Crystal	System	Theory	Mean Bader charge on Ca atoms [e]	Mean Bader charge on Hf atoms [e]	Mean Bader charge on Zr atoms [e]	Mean Bader charge on W atoms [e]	Mean Bader charge on O atoms [e]
monoclinic (P21/c) Hf0.5Zr0.5O2 with Ca on 3.12% of the cation sites and W on 3.12% of the cation sites	stress-free, one quasi-random Hf15Zr15CaWO64 cell	r2SCAN+rVV10	1.57	2.72	2.68	3.13	-1.34